DFT results

- monoclinic CoHf<sub>4</sub>S<sub>8</sub> (space group C2/m): r2SCAN size of the spin moment per cobalt atom with spin-orbit interaction included 1.85 μB, total spin magnetization with SOC 1.89 μB per formula unit